Simulation summary

TaNb2Mo3 (Cmmm), (010) surface, 9.2 Å film
functional: DFT-r2SCAN
density of states within about 0.2 eV of the Fermi level: 0.723 states/eV per atom

Hf<sub>3</sub>TaNi<sub>2</sub>(110) (Fmm2), 4.4 Å slab
functional: DFT-HSE06
density of states within about 0.2 eV of the Fermi level: 0.953 states/eV per atom

Au<sub>8</sub>Ag<sub>3</sub>Ga<sub>2</sub>(110) (Cmmm), 20.9 Å slab
functional: DFT-r2SCAN
density of states within about 0.2 eV of the Fermi level: 0.255 states/eV per atom

Ru2AuAl3, (110) film, about 11 Å thick (on the ordered crystal's own axes), with In for the outermost Al
functional: optPBE-vdW
density of states within about 0.2 eV of the Fermi level: 0.591 states/eV per atom

CrIr2Rh (Ama2)
functional: DFT-r2SCAN
density of states within about 0.2 eV of the Fermi level: 0.890 states/eV per atom
spin polarisation near the Fermi level: 24.48 %
largest spin moment on one atom: 2.369 μB

Pt<sub>2</sub>PdCu<sub>3</sub>(110) (P4/mmm), 7.7 Å slab
functional: DFT-PBEsol
remark: doubtful
density of states within about 0.2 eV of the Fermi level: 1.097 states/eV per atom

Ag<sub>5</sub>Al<sub>4</sub>(100) (I4/mmm), 8.7 Å slab
functional: vdW-DF-cx
density of states within about 0.2 eV of the Fermi level: 0.337 states/eV per atom

Sc<sub>3</sub>Ru<sub>2</sub>Al(110) (P4/mmm), 9.1 Å slab
functional: SOGGA
remark: doubtful
density of states within about 0.2 eV of the Fermi level: 0.765 states/eV per atom